| crystal | symmetry | system | functional | energy cost of the most favorable two-atom site exchange from a machine learning interatomic potential, in cells relaxed by that potential and not by DFT [eV] | ΔE of the lowest-energy other atomic arrangement vs. the reference crystal by machine-learning force field (minimal cells, or any cell if clearly more stable than the reference, MLFF-relaxed and not DFT-relaxed) [meV per atom] |
|---|---|---|---|---|---|
| ScZr2N3 | P-3m1 | pair: Sc Zr | a learned potential | -0.25 | -15 |
| Ni3InGa2 | P6/mmm | pair: Ga In | a learned potential | 0.25 | 39 |
| Na5Ca2LaN2 | P-3m1 | pair: Ca La | a learned potential | 0.04 | 39 |
| Hf3Ti2SnB8 | P-6m2 | pair: Hf Ti | a learned potential | 0.14 | -12 |
| Sc5Si2S3 | C2/m | pair: S Si | a learned potential | 0.31 | 8 |
| Ta4ReC4 | I4/m | pair: Re Ta | a learned potential | 1.18 | 129 |
| KNaAu4 | F-43m | pair: K Na | a learned potential | -0.15 | -10 |
| NaPb2Mn2V3O12 | I4_1/acd | pair: Na Pb | a learned potential | -0.10 | -3 |